Simulation summary

crystal & system & method & remark & result \\
\hline
BF3 adsorbed on an amorphous HfO2 surface carrying 6.7 F per nm² & non-dissociative adsorption, θ = 0.84 nm⁻² & rev-vdW-DF2//r2SCAN+rVV10 & not checked against measurements; one small patch, and a learned potential made the glass; the surface is metastable, as it has a lower form & adsorption energy, defined as E(adsorbate/surface) − E(surface) − E(free adsorbate) -1.29 eV \\
NiI2 on the Al-terminated (10-11) surface of Ni2Al3 & - & optB88-vdW//rev-vdW-DF2 & the same calculation in rev-vdW-DF2 missed its lab check & energy of adsorption (negative = exothermic) -5.61 eV; reaction energy of formation from solid nickel, gaseous HI and gaseous H2 -4.88 eV \\